First-principles data

[DFT (r2SCAN)] Ni2NbTi in Pm: mean atomic volume = 14 A^3/atom